Simulation summary

crystal	symmetry	system	method	remark	result	experiment
Ge<sub>5</sub>HfN<sub>8</sub>	Pm	-	r2SCAN meta-GGA	doubtful: it includes the strain energy of another functional's geometry	E<sub>f</sub> -0.35 eV/atom	-
AlB2-type ScB<sub>2</sub>	P6/mmm	-1.5% strain along the [1-100] axis, no transverse cell relaxation	DFT (PBEsol)	-	minimum optical phonon frequency ω<sub>min</sub> at the Γ point (imaginary modes negative) 432.1 1/cm	-
VW3MoC4N	Cm	-	DFT (PBEsol)	-	DOS near E<sub>F</sub> (about ±0.2 eV) 0.169 states/eV per atom	-
ZrSnS<sub>2</sub>Se<sub>2</sub>	C2	-3% axial strain in the [010] direction	DFT (PBEsol)	doubtful: it relaxed to a cell whose proportions differ from the given one's by over 8%	volume per atom 29.5 Å³ per atom	-
Al<sub>6</sub>P<sub>2</sub>AsSb<sub>3</sub>	Pmm2	-	DFT (PBEsol)	-	volume per atom 24.9 Å³ per atom	-
Mn<sub>2</sub>As	P4/nmm	-1.2% axial strain in the [110] direction	DFT (PBEsol)	-	DOS near E<sub>F</sub> (about ±0.2 eV) 0.634 states/eV per atom; electron spin polarization in an energy window around E<sub>F</sub> -29.86 %; largest on-site spin moment 2.863 Bohr magnetons; E<sub>strain</sub> 1.598 meV atom⁻¹; uniaxial tensile stress (negative in compression) -2.772 GPa	unstrained Mn2As (Cu2Sb (C38) type, P4/nmm): ordered moment 3.7 μB (for Mn, 298 K, A site, neutron diffraction)
Hf<sub>3</sub>Zr<sub>2</sub>N<sub>5</sub>	Immm	-	PW91	-	DOS near E<sub>F</sub> (about ±0.2 eV) 0.307 states/eV per atom	-
In<sub>3</sub>AlO<sub>6</sub>	R3	-	DFT (PBE)	-	total (electronic + ionic) dielectric constant 13.8	-
Ge<sub>2</sub>SSe	-	2D slab, +2% in-plane uniaxial strain perpendicular to the shortest lattice vector	DFT (PBE)	-	CBM depth below vacuum 3.60 eV	-
GeSi<sub>2</sub>N<sub>4</sub>	R3m	+3.6% equibiaxial strain in (11-20)	HSE06@PBE	-	theoretical lowest direct band-gap energy E<sub>dir</sub> 3.488 eV	-
ScInAl<sub>2</sub>N<sub>4</sub>	Pm	+1% equibiaxial strain in (100)	DFT (PBEsol)	-	volume per atom 12.5 Å³ per atom	-
Ga<sub>3</sub>PNSb	Imm2	-	DFT (PBE)	-	cell parameter a 3.736 Å; b 3.897 Å; unit-cell edge length c 16.50 Å; ρ 5.196 g cm⁻³; average distance from each atom to its closest neighbor 2.273 Å	-